Calculated properties

Formula, Case, Method, Average bond length for the stretching mode [Å]
α-cristobalite SiO2(101) with 4.9 single silanols per nm², "band of the Si-O stretch of O bonded to Mo and Si (mixed with the Mo-O stretch of O bonded to Mo and Si; one mode per cell) at the reacting site before the step O-MoCl3(OH)* + H2O → O-MoCl2(OH)2* + HCl (earlier: MoCl5 binds at O-H and loses Cl as HCl, then H2O replaces the grafted group's Cl with OH, releasing HCl), 1.6 nm² cell", rev-vdW-DF2, 1.678